## LaMn₂GeSi (#107)
DFT (LDA) results
net magnetization: 0.65 μ_B/atom

## Cu₃CeBi₂ (#164)
HISS results
net magnetization: 0.19 μ_B/atom

## ReAg8 (I4/mmm)
vdW-DF2 results
net magnetization: 0.29 μ_B/atom

## MnPbAl₂ (#139), on the lattice of MnGaAl2
LAK results
net magnetization: 0.71 μ_B/atom